Calculated properties

| crystal | space group | system | functional | remark | result |
|---|---|---|---|---|---|
| CdCN2 (cadmium carbodiimide) | R-3m | - | sX-LDA | - | calculated smallest direct gap 3.112 eV |
| HgZnS2 | I-42d | - | HSE06 | - | calculated widest gap near the Fermi level 1.643 eV; calculated gap between filled and empty levels 1.643 eV |
| MgCu4In | F-43m | Au(Cu), 1 of 16 replaced | TM | - | density of states within about 0.4 eV of the Fermi level 0.399 states/eV per atom |
| CdZn4S2Se3(100) surface | Imm2 | 7.9 Å thick film | HSE06 | - | calculated smallest direct gap 2.850 eV |
| Au3Cu7(100) surface | C2/m | 19.9 Å thick film | PBEsol | - | work function 4.73 eV |
| Hf2CN | R3m | neutral C vacancy, 28-atom cell | PBEsol | - | density of states within about 0.4 eV of the Fermi level 0.414 states/eV per atom |
| InGaAl3P5(11-20) surface | R3m | 3.9 Å thick film | HSE03 | - | calculated band gap 2.69 eV |
| Zn7Al | Fm-3m | neutral Zn vacancy (next to 12 Zn), 32-atom cell, Al-rich | PBEsol | doubtful | formation energy 0.49 eV |